r²SCAN gives orthorhombic magnesium germanium nitride a coefficient of thermal expansion (CTE) in the a direction at 300 K of 3.9 ppm/K, an α$_b$ (300 K) of 6.4 ppm/K and a linear thermal expansion coefficient along the c axis at 300 K of 3.3 ppm/K. In experiments on LaYO3 (Pnma), the linear thermal expansion coefficient is 11.4 10⁻⁶/K (doped with 10 mol% Sr, moist air, dilatometry). r²SCAN gives LaYO$_3$ (lanthanum yttriate) in No. 11 a coefficient of thermal expansion (CTE) in the a direction at 300 K of 9.8 ppm/K, an α$_b$ (300 K) of 7.6 ppm/K and a linear thermal expansion coefficient along the c axis at 300 K of 10.4 ppm/K.